Simulation summary

Compound; Space group; Functional; Result
ZnCr4Se8; F-43m; r2SCAN; "3d-projected local density of states at the Fermi level per eV per zinc atom 0.006; 3d-projected local density of states at the Fermi level per eV per chromium atom 0.14; 4p-projected local density of states at the Fermi level per eV per selenium atom 0.15"
tetragonal HoRu₂Ge₂; #139; r2SCAN; "5d-projected local density of states at the Fermi level per eV per holmium atom 0.48; 4d-projected local density of states at the Fermi level per eV per ruthenium atom 0.58; 4s-projected local density of states at the Fermi level per eV per germanium atom 0.030; 4p-projected local density of states at the Fermi level per eV per germanium atom 0.16"
orthorhombic Sr₃Zn₂Al₃; #63; r2SCAN; "4d-projected local density of states at the Fermi level per eV per strontium atom 0.62; 3d-projected local density of states at the Fermi level per eV per zinc atom 0.010; 3p-projected local density of states at the Fermi level per eV per aluminum atom 0.60"
FeCo3Ga2; P-3m1; r2SCAN; "3d-projected local density of states at the Fermi level per eV per iron atom 0.11; 3d-projected local density of states at the Fermi level per eV per cobalt atom 0.32; 4s-projected local density of states at the Fermi level per eV per gallium atom 0.017; 4p-projected local density of states at the Fermi level per eV per gallium atom 0.15"
monoclinic Rh₇SnBi₂Te₂; #12; r2SCAN; "4d-projected local density of states at the Fermi level per eV per rhodium atom 0.62; 5s-projected local density of states at the Fermi level per eV per tin atom 0.078; 5p-projected local density of states at the Fermi level per eV per tin atom 0.12; 6s-projected local density of states at the Fermi level per eV per bismuth atom 0.053; 6p-projected local density of states at the Fermi level per eV per bismuth atom 0.38; 5s-projected local density of states at the Fermi level per eV per tellurium atom 0.020"
LaCuIn; P-62m; r2SCAN; "5d-projected local density of states at the Fermi level per eV per lanthanum atom 0.86; 4f-projected local density of states at the Fermi level per eV per lanthanum atom 0.066; 3d-projected local density of states at the Fermi level per eV per copper atom 0.069; 5s-projected local density of states at the Fermi level per eV per indium atom 0.022; 5p-projected local density of states at the Fermi level per eV per indium atom 0.40"
tetragonal Nb₂FePt; #123; r2SCAN; "4d-projected local density of states at the Fermi level per eV per niobium atom 0.71; 3d-projected local density of states at the Fermi level per eV per iron atom 0.67; 5d-projected local density of states at the Fermi level per eV per platinum atom 0.24"
trigonal CaYIrO₆; #163; r2SCAN; "3d-projected local density of states at the Fermi level per eV per calcium atom 0.028; 4d-projected local density of states at the Fermi level per eV per yttrium atom 0.047; 5d-projected local density of states at the Fermi level per eV per iridium atom 1.12; 2p-projected local density of states at the Fermi level per eV per oxygen atom 0.35"
Sc4SiSeS2; P2/m; r2SCAN; "3d-projected local density of states at the Fermi level per eV per scandium atom 0.60; 3p-projected local density of states at the Fermi level per eV per silicon atom 0.10; 4p-projected local density of states at the Fermi level per eV per selenium atom 0.064; 3p-projected local density of states at the Fermi level per eV per sulfur atom 0.052"
Zr2Ti2GaC3; P63/mmc; r2SCAN; "4d-projected local density of states at the Fermi level per eV per zirconium atom 0.19; 3d-projected local density of states at the Fermi level per eV per titanium atom 0.42; 4s-projected local density of states at the Fermi level per eV per gallium atom 0.022; 4p-projected local density of states at the Fermi level per eV per gallium atom 0.17; 2p-projected local density of states at the Fermi level per eV per carbon atom 0.034"
LaTaNbIr2; I-4m2; r2SCAN; "5d-projected local density of states at the Fermi level per eV per lanthanum atom 0.75; 4f-projected local density of states at the Fermi level per eV per lanthanum atom 0.095; 5d-projected local density of states at the Fermi level per eV per tantalum atom 0.55; 4d-projected local density of states at the Fermi level per eV per niobium atom 0.61; 5d-projected local density of states at the Fermi level per eV per iridium atom 0.20"
rhombohedral La₂Zn₁₇; #166; r2SCAN; "5d-projected local density of states at the Fermi level per eV per lanthanum atom 0.65; 4f-projected local density of states at the Fermi level per eV per lanthanum atom 0.079; 3d-projected local density of states at the Fermi level per eV per zinc atom 0.005"
tetragonal Fe₅Ga₂Si; #139; r2SCAN; "3d-projected local density of states at the Fermi level per eV per iron atom 0.65; 4s-projected local density of states at the Fermi level per eV per gallium atom 0.033; 4p-projected local density of states at the Fermi level per eV per gallium atom 0.17; 3p-projected local density of states at the Fermi level per eV per silicon atom 0.37"
tetragonal Sc₈Ta; #139; r2SCAN; "3d-projected local density of states at the Fermi level per eV per scandium atom 0.97; 5d-projected local density of states at the Fermi level per eV per tantalum atom 0.67"
tetragonal Pu₂Pt₂Sn; #127; r2SCAN; "6d-projected local density of states at the Fermi level per eV per plutonium atom 0.49; 5f-projected local density of states at the Fermi level per eV per plutonium atom 1.93; 5d-projected local density of states at the Fermi level per eV per platinum atom 0.16; 5s-projected local density of states at the Fermi level per eV per tin atom 0.034; 5p-projected local density of states at the Fermi level per eV per tin atom 0.38"
FeCo5In4; P4/mmm; r2SCAN; "3d-projected local density of states at the Fermi level per eV per iron atom 0.085; 3d-projected local density of states at the Fermi level per eV per cobalt atom 0.61; 5s-projected local density of states at the Fermi level per eV per indium atom 0.020; 5p-projected local density of states at the Fermi level per eV per indium atom 0.14"
orthorhombic Hf₆Co₅; #71; r2SCAN; "5d-projected local density of states at the Fermi level per eV per hafnium atom 0.56; 3d-projected local density of states at the Fermi level per eV per cobalt atom 0.23"
tetragonal GdNi₄P₂; #136; r2SCAN; "5d-projected local density of states at the Fermi level per eV per gadolinium atom 0.51; 4f-projected local density of states at the Fermi level per eV per gadolinium atom 0.037; 3d-projected local density of states at the Fermi level per eV per nickel atom 0.88; 3p-projected local density of states at the Fermi level per eV per phosphorus atom 0.40"
rhombohedral SrPdZn₂; #160; r2SCAN; "4d-projected local density of states at the Fermi level per eV per strontium atom 0.53; 4d-projected local density of states at the Fermi level per eV per palladium atom 0.15; 3d-projected local density of states at the Fermi level per eV per zinc atom 0.008"
orthorhombic Y₆Ir₅Zn; #71; r2SCAN; "4d-projected local density of states at the Fermi level per eV per yttrium atom 0.34; 5d-projected local density of states at the Fermi level per eV per iridium atom 0.41; 3d-projected local density of states at the Fermi level per eV per zinc atom 0.011"
orthorhombic Ba₅Ga₆; #65; r2SCAN; "5d-projected local density of states at the Fermi level per eV per barium atom 0.38; 4s-projected local density of states at the Fermi level per eV per gallium atom 0.008; 4p-projected local density of states at the Fermi level per eV per gallium atom 0.41"
tetragonal Ti₃CrIr₂; #123; r2SCAN; "3d-projected local density of states at the Fermi level per eV per titanium atom 0.50; 3d-projected local density of states at the Fermi level per eV per chromium atom 0.62; 5d-projected local density of states at the Fermi level per eV per iridium atom 0.45"
hexagonal MgNi₂Sn; #194; r2SCAN; "3d-projected local density of states at the Fermi level per eV per nickel atom 0.63; 5s-projected local density of states at the Fermi level per eV per tin atom 0.054; 5p-projected local density of states at the Fermi level per eV per tin atom 0.50"
monoclinic Y₃NiRh; #11; r2SCAN; "4d-projected local density of states at the Fermi level per eV per yttrium atom 0.74; 3d-projected local density of states at the Fermi level per eV per nickel atom 0.34; 4d-projected local density of states at the Fermi level per eV per rhodium atom 0.22"
tetragonal La₂Zn₅Al₃; #115; r2SCAN; "5d-projected local density of states at the Fermi level per eV per lanthanum atom 0.93; 4f-projected local density of states at the Fermi level per eV per lanthanum atom 0.086; 3d-projected local density of states at the Fermi level per eV per zinc atom 0.010; 3p-projected local density of states at the Fermi level per eV per aluminum atom 0.23"
NbVAu; Fmm2; r2SCAN; "4d-projected local density of states at the Fermi level per eV per niobium atom 0.63; 3d-projected local density of states at the Fermi level per eV per vanadium atom 0.79; 5d-projected local density of states at the Fermi level per eV per gold atom 0.12"
orthorhombic Ti₅C₄O; #71; r2SCAN; "3d-projected local density of states at the Fermi level per eV per titanium atom 0.43; 2p-projected local density of states at the Fermi level per eV per carbon atom 0.084; 2p-projected local density of states at the Fermi level per eV per oxygen atom 0.065"
orthorhombic Sc₃Pd₄Si₄; #71; r2SCAN; "3d-projected local density of states at the Fermi level per eV per scandium atom 0.81; 4d-projected local density of states at the Fermi level per eV per palladium atom 0.27; 3p-projected local density of states at the Fermi level per eV per silicon atom 0.39"
tetragonal Hf₂VPtN; #123; r2SCAN; "5d-projected local density of states at the Fermi level per eV per hafnium atom 0.21; 3d-projected local density of states at the Fermi level per eV per vanadium atom 0.14; 5d-projected local density of states at the Fermi level per eV per platinum atom 0.086; 2p-projected local density of states at the Fermi level per eV per nitrogen atom 0.018"
orthorhombic La₄Sn; #74; r2SCAN; "5d-projected local density of states at the Fermi level per eV per lanthanum atom 1.16; 4f-projected local density of states at the Fermi level per eV per lanthanum atom 0.14; 5s-projected local density of states at the Fermi level per eV per tin atom 0.019; 5p-projected local density of states at the Fermi level per eV per tin atom 0.23"
ScZrNi2Sn2; R3m; r2SCAN; "3d-projected local density of states at the Fermi level per eV per scandium atom 0.88; 4d-projected local density of states at the Fermi level per eV per zirconium atom 0.75; 3d-projected local density of states at the Fermi level per eV per nickel atom 0.39; 5s-projected local density of states at the Fermi level per eV per tin atom 0.009; 5p-projected local density of states at the Fermi level per eV per tin atom 0.44"
monoclinic Sr₄Mg₃Ir₂; #12; r2SCAN; "4d-projected local density of states at the Fermi level per eV per strontium atom 0.60; 5d-projected local density of states at the Fermi level per eV per iridium atom 0.34"